| Formula | Symmetry | Case | Method | Result |
|---|---|---|---|---|
| Zr2AgAl | P4/mmm | Tl at the Al position (Tl_{Al}), 1 out of 8 | vdW-DF-cx | density of states within about 0.4 eV of the Fermi level 0.775 states/eV per atom |
| La4SbTe7 | P-4m2 | neutral Te vacancy (site 3 of 5), 24-atom cell | HSE06 | density of states within about 0.4 eV of the Fermi level 0.135 states/eV per atom |
| Nb3Ru4In | R-3m | - | SCAN+rVV10 | density of states within about 0.4 eV of the Fermi level 0.993 states/eV per atom |
| La2Au4AgGa3 | C222 | - | HSE06 | density of states within about 0.4 eV of the Fermi level 0.472 states/eV per atom |
| TiCoAl | I4mm | - | r2SCAN+SOC | density of states within about 0.4 eV of the Fermi level 0.892 states/eV per atom |
| Pd5HgAs | P4/mmm | - | HSE06 | density of states within about 0.4 eV of the Fermi level 0.284 states/eV per atom |
| UCu2As2 | P-3m1 | - | PBEsol+SOC | density of states within about 0.4 eV of the Fermi level 0.954 states/eV per atom; largest spin moment on one atom 1.701 μB; largest orbital moment on one atom, in size 2.279 μB |
| TiHf2NbO8 | Cmm2 | - | OFR2 | density of states within about 0.4 eV of the Fermi level 0.302 states/eV per atom; spin polarisation near the Fermi level 64.26 %; largest spin moment on one atom 0.553 μB |